DFT results

* In2AgAsSe2 (1 0 0) [I-4m2], 4.3 Å film: r2SCAN meta-GGA surface formation energy 0.4 J/m2
* MgS2 (0 0 1) [Pa-3], 6.1 Å film: DFT (PBEsol) surface formation energy 0.4 J/m2
* VRu2Zn [Immm]: HSE06 hybrid DFT average DOS within approximately ±0.4 eV of the Fermi level 0.644 states/eV per atom
* MoKPO5Cl (1 0 0) [P4/nmm], 12.9 Å film: DFT-LDA ionization energy 5.2 eV
* MgCa4 [I4/m], neutral Mg-on-Ca antisite defect, 25-atom cell, Ca-rich: r2SCAN meta-GGA formation enthalpy 0.3 eV
* PdCo [P-6m2]: PET-OMat-S (machine-learned potential) atomic volume 13 Å3/atom
* NbTi4HfN6 [P4mm], neutral Ti-on-Nb antisite defect, 48-atom cell: HSE06 hybrid DFT average DOS within approximately ±0.4 eV of the Fermi level 0.330 states/eV per atom
* IrV2WO8 (0 1 0) [Imm2], 9.9 Å film: HSE06 hybrid DFT (remark: doubtful: it includes the strain energy of another functional's geometry) surface formation energy 0.9 J/m2
* L12-ordered Pt3Co (1 1 1), 6.6 Å film: SCAN+rVV10 WF 5.5 eV
* La2SeF2Cl2 [R-3m]: r2SCAN+D3(BJ) harmonic mean of the directional hole effective masses 1.003 m_0
* ZnCuBa2 (10-11) [P63/mmc], 11.2 Å film: HSE06 hybrid DFT calculated band gap 0.0 eV
* AgRbI2 [I-4m2]: SevenNet-0 (machine-learned potential) c44 3.94 GPa, νH 0.344, polycrystalline longitudinal sound velocity 2.069 km/s, polycrystalline transverse sound velocity 1.008 km/s, Debye temperature from elastic wave velocities 97.76 K
* GaIn5Mg4 [P4/mmm]: HSE06 hybrid DFT calculated band gap 0.0 eV
* W2SeTe3 [P-3m1], neutral interstitial H atom, 48-atom cell: HSE06 hybrid DFT calculated largest energy gap near the Fermi level 0.451 eV, calculated energy separation between the highest filled and lowest empty states 0.000 eV
* Mn2RhGa [F-43m], neutral Rh vacancy, 32-atom cell, from the pure elements: PET-OMat-S (machine-learned potential) (remark: not the ground state) formation enthalpy 1.7 eV
* CuY3SiS7 [P63]: HSE06 hybrid DFT calculated largest energy gap near the Fermi level 2.765 eV, calculated energy separation between the highest filled and lowest empty states 2.765 eV